At the PBEsol on r2SCAN geometries level, Ir dissolved in ZrSi$_{2}$ (space group Cmcm) (chemical-potential range limited by precipitation of the pure elements or by vacancies forming spontaneously, without other compounds as competing phases) (remark: the same calculation in r2SCAN missed its lab check) shows an equilibrium activation energy of diffusion by Si vacancies, from its most stable site (Zr-rich) of 1.88 eV and an equilibrium activation energy of diffusion by Si vacancies, from its most stable site (Si-rich) of 3.89 eV. At the rev-vdW-DF2 level, the band of the O-H stretch of weakly hydrogen-bonded OH bonded to two Zn (one mode per cell) at the reacting site after the step O-H* + O-MoO2Cl* → (O)2MoO2* + HCl (earlier: MoO2Cl2 binds at O-H and loses Cl as HCl) on amorphous InGaZnO$_{4}$ slab bearing 6.9 OH per square nanometer of surface (1.2 nm² per periodic cell) (remark: such values missed their lab check in r2SCAN+rVV10; one small patch, and a learned potential made the glass; the product may have lower forms) shows a harmonic wavenumber of 3628 cm-1.